Calculated properties

Sc2InAlN4 [Pm, monoclinic] by DFT (LDA) (remark: doubtful: it includes the strain energy of another functional's geometry) => ΔH_f -1.63 eV/atom